Computed values

With LAK, we obtain for YScC3N6 (Cm) a median optical transition energy E_med of 6.940 eV.
With PBEsol, we obtain for RbNiO6I (P312) (at 1.5 GPa) a median optical transition energy E_med of 3.595 eV.
Calculations on cubic ordered Al0.75In0.25N (Pm-3m) with SCAN yield a median optical transition energy E_med of 8.761 eV.
Calculations on orthorhombic SeO2 (Pmc21) with HSE06+BSE yield a median optical transition energy E_med of 7.277 eV.
Calculations on Mg2ZrTiO6 (R3) with r2SCAN yield a median optical transition energy E_med of 7.727 eV.
Calculations on monoclinic Sb2STe2 (P2/m) (-2% uniaxial strain along [010]) with r²SCAN+rVV10 yield a median optical transition energy E_med of 1.854 eV, an E(ε) − E(0) of 2.464 meV per atom and a σ (uniaxial, tension positive) of -1.304 GPa.
With Hartree-Fock, we obtain for tetragonal YbFCl (P4/nmm) (at 6 GPa) (remark: 4f levels left out) a median optical transition energy E_med of 20.56 eV.
With GAM, we obtain for cubic AgBC4N4 (P-43m) (-1.6% biaxial strain in the (001) plane) a median optical transition energy E_med of 7.747 eV, an E(ε) − E(0) of 0.205 meV per atom and a mean in-plane normal stress in the tension-positive convention of -0.110 GPa.
Calculations on orthorhombic Sc4BaO7 (Pmn21) (on the lattice of BaGa4O7) with SG4 yield a median optical transition energy E_med of 7.741 eV.
With B3LYP, we obtain for trigonal ordered Si0.5Sn0.5 (P3m1) (remark: doubtful: the result may have an error that comes from the set-up or the analysis) a median optical transition energy E_med of 4.342 eV.
Calculations on hexagonal TiO2 (P63/mmc) with PBEsol yield a median optical transition energy E_med of 6.013 eV.
Calculations on rhombohedral PbGe3Te4 (R3m) (at 2 GPa) with BEEF-vdW yield a median optical transition energy E_med of 2.046 eV.
Calculations on PtO2 (Pa-3) with MS2 (remark: doubtful: so small a gap may close between the k-points) yield a median optical transition energy E_med of 3.611 eV.
With PBEsol, we obtain for Al2SbP (I-42d) (at 2 GPa) a median optical transition energy E_med of 3.969 eV.
Calculations on beta-GaAgO2 (+0.5% biaxial strain in the (100) plane) with PBEsol yield a median optical transition energy E_med of 4.040 eV, an E(ε) − E(0) of 0.283 meV per atom and a mean in-plane normal stress in the tension-positive convention of 0.764 GPa.
With PBEsol, we obtain for tetragonal HgCd2MgS4 (I-42m) a median optical transition energy E_med of 5.403 eV.
Calculations on α-PbO2-type SnO2 (Pbcn) with SOGGA yield a median optical transition energy E_med of 8.266 eV.
Calculations on trigonal Sn2PbSrK2O7 (P3) with r2SCAN yield a median optical transition energy E_med of 7.614 eV.
Calculations on triclinic Ga2ZnS2TeSe (P1) with LAK yield a median optical transition energy E_med of 5.899 eV.
With TPSS, we obtain for tetragonal ordered Hf0.25Zr0.75O2 (I-42m) a median optical transition energy E_med of 8.248 eV.
With r2SCAN, we obtain for monoclinic Mg4SSe2Te (C2) a median optical transition energy E_med of 6.576 eV and an E − E(I-42m ordering) of 5.580 meV per atom.
Calculations on CN6O (Pnma) with rev-vdW-DF2 yield a median optical transition energy E_med of 6.123 eV.
Calculations on orthorhombic GaZnNO (Pca21) with AK13 yield a median optical transition energy E_med of 9.040 eV.
With mBJ, we obtain for tetragonal Cu2ScLuO2Se2 (P4mm) (-3% uniaxial strain along [110]) a median optical transition energy E_med of 6.013 eV.
With v2-sregTM, we obtain for monoclinic BiCs4SbO5 (Cm) a median optical transition energy E_med of 6.983 eV.
Calculations on anti-La2O3-type Mg3N2 with r2SCAN yield a median optical transition energy E_med of 7.241 eV.
With PBEsol, we obtain for NaLiRu2S6 (C2) a median optical transition energy E_med of 2.115 eV.
With r2SCAN, we obtain for orthorhombic Ga2Ca2O5 (Ima2) (+1.2% uniaxial strain along [010]) a median optical transition energy E_med of 9.618 eV, an E(ε) − E(0) of 0.901 meV per atom and a σ (uniaxial, tension positive) of 2.140 GPa.
With r2SCAN, we obtain for wadsleyite (Mg2SiO4) (Imma) (at 10 GPa) a median optical transition energy E_med of 14.02 eV.
With HSE06+BSE, we obtain for CTe2 (Cmce) a median optical transition energy E_med of 2.813 eV.
Calculations on stannite ZnCu2SiS4 (I-42m) with LDA yield a median optical transition energy E_med of 5.205 eV.
Calculations on tetragonal SnSr2O4 (P42/ncm) (+1% uniaxial strain along [001]) with r2SCAN yield a median optical transition energy E_med of 9.375 eV, an E(ε) − E(0) of 0.709 meV per atom and a σ (uniaxial, tension positive) of 1.618 GPa.